{"compound": "Fe₂TiSb", "space_group": "Fm-3m, no. 225", "method": "DFT (r2SCAN)", "D(EF) with spin-orbit interaction [per eV per atom]": 0.29}
{"compound": "Ca2Ni3Sn5", "space_group": "Ibam", "method": "DFT (r2SCAN)", "D(EF) with spin-orbit interaction [per eV per atom]": 0.38}
{"compound": "Mg₃Ir₄Ga₄", "space_group": "Immm, no. 71", "method": "DFT (r2SCAN)", "D(EF) with spin-orbit interaction [per eV per atom]": 0.36}
{"compound": "Sc2CuSn6", "space_group": "Cmmm", "method": "DFT (r2SCAN)", "D(EF) with spin-orbit interaction [per eV per atom]": 0.32}